Computed values

1. diamond-cubic Ge [Fd-3m], (110) surface, 4.0 Å film, hydrogen-capped: BLYP electron affinity 2.93 eV
2. ordered Hf0.25Zr0.75O2 [Pmm2], neutral native zirconium interstitial, 24-atom cell, from the pure elements: DFT (r2SCAN) formation energy 3.21 eV
3. ZrBr2Cl2 [P2]: HSE06@PBE calculated band gap 4.20 eV
4. ordered Sn0.5Ge0.25Si0.25 [R3m], neutral silicon on the tin site (next to 1 Si and 3 Sn), 28-atom cell, from the pure elements: SevenNet-0 (machine-learned potential) formation energy -0.27 eV
5. Ga2AlAs2Sb [Pmn2_1], (100) surface plane, 4.1 Å film: DFT-LDA ionization potential 5.29 eV
6. HgZnTeSe [P3m1]: DFT (PBEsol) calculated band gap 0.00 eV
7. PbSiAs2 [R3m], nanosheet, 1 layer: DFT-LDA (remark: doubtful: it includes the strain energy of another functional's geometry) formation energy 0.16 eV/atom
8. HfTiSSe3 [P3m1], neutral native titanium interstitial, 24-atom cell: vdW-DF-cx (remark: doubtful) density of states within about 0.4 eV of the Fermi level 0.439 states/eV per atom
9. SiC (silicon carbide) [P6_3/mmc], (10-10) surface plane, 12.4 Å film: PET-OMat-S (machine-learned potential) surface energy 2.62 J/m2 [experiment: SiC (hexagonal, P63mc): mean surface energy 3 J/m²]
10. intermetallic Fe2Ni3 [C2/m], (100) surface plane, 7.1 Å film: DFT-LDA magnetic moment 1.43 μB/atom
11. cobalt platinum nickel silicide (CoPtNi2Si4) [P2_1/m], (100) surface plane, 7.7 Å film: DFT (PBE) density of states within about 0.2 eV of the Fermi level 0.468 states/eV per atom
12. thortveitite (Sc2Si2O7) [C2/m], (110) surface, 15.2 Å film: DFT (PBEsol) ionization potential 7.24 eV